Within r2SCAN+rVV10, a vacuum-separated ZrO$_{2}$ (101) slab containing 6 cation planes and constructed from the tetragonal structure (space group P42/nmc) (Miller indices referred to a 3.6 × 3.6 × 5.2 Å cell, clean surfaces, 1 Zn substituting for Zr and 1 O vacancy per 45 Å² cell, dopants in the central layers) (remark: not checked against measurements; the doped film is only metastable) is found to have a mean effective coordination number of Zn of 5.1, a mean bond length of Zn of 2.141 Å, a mean Bader charge of Zn of 1.38 e, a shortest distance from Zn to O vacancy of 4.18 Å and a mean change in the bond vectors far from the dopants of 0.14 Å.